Task: estimate the r²SCAN+rVV10 result for TlCuAmSe3 in Cmcm.
Answer: magnitude of the spin contribution to the copper magnetic moment in the presence of SOC 0.19 Bohr magnetons, magnitude of the spin contribution to the americium magnetic moment in the presence of SOC 5.55 Bohr magnetons and magnitude of the spin contribution to the selenium magnetic moment in the presence of SOC 0.15 Bohr magnetons

Q: What does r²SCAN give for Fe₄RhAu in F4̄3m?
A: The magnitude of the spin contribution to the iron magnetic moment in the presence of SOC is 2.89 Bohr magnetons, the magnitude of the spin contribution to the rhodium magnetic moment in the presence of SOC is 0.77 Bohr magnetons and the total spin mag. moment incl. SO coupling is 12.04 μB per formula unit.